First-principles data

Q: What does PBEsol + Boltzmann transport with a constant mean free path give for the zirconium nickel phosphide Zr2NiP2 [P63/mmc, hexagonal] (relaxed using the r2SCAN functional) (remark: not checked against measurements)?
A: The orbital magnetoresistance with the field perpendicular to the current (three-axis average, field × mean free path = 100 T nm) is 3.3 %, the orbital magnetoresistance with the field perpendicular to the current (three-axis average, field × mean free path = 1000 T nm) is 98 %, the longitudinal Lorentz-force magnetoresistance Δρ/ρ_0 (three-axis mean, B × mean free path = 100 T nm) is 1.3 % and the longitudinal Lorentz-force magnetoresistance Δρ/ρ_0 (three-axis mean, B × mean free path = 1000 T nm) is 16 %.

Task: estimate the HSE06 on r²SCAN geometries result for an O atom (bonded to 1 In, 1 Ga and 1 Zn; 3.65 Å from the defect) at an O vacancy (charge 0; the missing O was bonded to 1 In, 1 Ga and 1 Zn; nearest metals Ga at 1.5 Å, Zn at 1.8 Å, In at 1.8 Å, In at 3.4 Å and Zn at 3.4 Å) in melt-quenched amorphous InGaZnO4 (quench rate 3 K/ps) (remark: such values missed their lab check; a learned potential made the glass).
Answer: NQCC C_Q for ¹⁷O 3.56 MHz

Q: What does rev-vdW-DF2//r²SCAN+rVV10 give for the reaction Sc* + 3 F* + PMe3(g) → Sc vacancy + ScF3(PMe3)(g) at a top Sc atom (originally bonded to 5 F) on fivefold site on the (100) surface of ScF3 (1.62 nm² supercell) (remark: not checked against measurements; the vacancy's form may be peculiar to r2SCAN+rVV10)?
A: The overall reaction energy per removed atom is 3.76 eV.

Task: estimate the PBEsol result for the band of the scissor of NH2 bonded to Si (2 modes per cell) on amorphous Si2N2O with 1.7 NH2, 3.4 OH and 3.4 NH per nm² (1.2 nm² cell) (remark: such values missed their lab check in r2SCAN+rVV10; one small patch, and a learned potential made the glass).
Answer: intensity-weighted average harmonic wavenumber 1511 cm-1

Task: estimate the r²SCAN+rVV10 result for HCOOH adsorbed on bare Rh(111) (coverage 1.01 per nm², reacted: split into CHO2 (on Rh) and H (on Rh), 1 C-H bond opened) (remark: this method missed its lab check; other products may be lower).
Answer: ΔE_ads, reactive, from the gas phase (exothermic < 0) -1.52 eV

Task: estimate the optB88-vdW//r²SCAN+rVV10 result for the reaction Ru(chd)(CO)3 → Ru(chd)(CO)2* + CO* (Ru(chd)(CO)3 = tricarbonyl(1,3-cyclohexadiene)ruthenium) at a full inhibitor layer of acetic acid (bound by AcOH → C2H3O2* + ½ H2; 5.6 per nm²) on clean TiN (100) facet (surface cell area 1.78 nm²) (remark: not checked against measurements; from a constrained structure, not a true saddle; its electronic state is in doubt).
Answer: activation energy E_a referenced to the adsorbed state 3.63 eV

Q: What does RPBE give for NbS (niobium monosulfide) [P-6m2, hexagonal] (remark: not checked against measurements)?
A: The ρ₀λ product along a (constant mean free path approximation) is 9.65 ×10⁻¹⁶ Ω m², the product of bulk resistivity and electron mean free path for current along c, with constant mean free path is 6.24 ×10⁻¹⁶ Ω m² and the direction-averaged ρ₀λ product (constant mean free path approximation) is 8.16 ×10⁻¹⁶ Ω m².

Q: What does transition-state theory on HSE06-D3(BJ)//r²SCAN+rVV10 give for the reaction SiH2* → SiH* + H* (decomposition of an adsorbed fragment; the group's H moves to a surface Si atom that is two bonds from its site) bridging the two atoms of one dimer (Si and Ge) on otherwise bare Si(001)-(2×1) (2.36 nm² supercell) (remark: r2SCAN+rVV10 missed its lab check on barriers; the path was followed in a higher electronic state)?
A: The log10 of the rate coefficient for crossing the barrier, in s⁻¹, at 400 °C is 5.0, the log10 of the rate coefficient for crossing the barrier, in s⁻¹, at 600 °C is 6.8, the log10 of the rate coefficient for crossing the barrier, in s⁻¹, at 800 °C is 8.0 and the log10 of the rate coefficient for crossing the barrier, in s⁻¹, at 1000 °C is 8.8.

Task: estimate the HISS result for a Si dangling bond (backed by three N) near the interface of Si3N4 on the polar faces of GaN (5.1 Å into the amorphous Si3N4 from interface 2, the N face, (000-1), of GaN against Si3N4, total charge 0, reaction: among the atoms of Si-H + NH3, a step that breaks Si-H, Si-H and N-H and forms Si-H, Si-H and H-N) (remark: one path at one site in one model; a more direct path may be much lower; not checked against measurements).
Answer: E(TS) w.r.t. isolated passivated site (q = 0) + gas-phase NH3 2.53 eV

Task: estimate the rev-vdW-DF2 result for CH3C(C)CHC(C)CH2* → CH3C(C)CH* + CH2CC* on Ru(10-15).
Answer: d_TS(C–C) of the breaking bond 2.06 Å, magnitude of the TS imaginary frequency with the slab atoms held fixed 404 cm-1, Q_ads^TS (Bader, net) -1.35 e and E_ZPE(TS) − E_ZPE(IS) -0.05 eV

Q: What does r²SCAN on r²SCAN+rVV10 geometries give for reacted NF3 (split into F2N (on Si) and F (on Si)) on H-terminated Si(111) (one H per top-layer Si atom) (adsorbed at a surface density of 0.87 × 10¹⁴ per cm²) (remark: other products may be lower)?
A: The adsorption-induced vacuum level shift ΔE_vac (relative to the surface without adsorbate) is 0.62 eV.

Task: estimate the PBEsol + non-self-consistent spin-orbit coupling on rescaled r²SCAN geometries result for a free-standing 1.33 nm diameter [110] nanowire of Au [Fm-3m] (23 atoms per repeat, 300 K, current along the wire) (remark: not checked against measurements).
Answer: ballistic Landauer conductance 15.9 G₀, ballistic conductance per unit area 0.910 ×10¹⁵ S/m², ballistic conductance per unit area normalised by its bulk value 0.993 and (σ/τ)/(σ/τ)_bulk at equal constant τ 0.881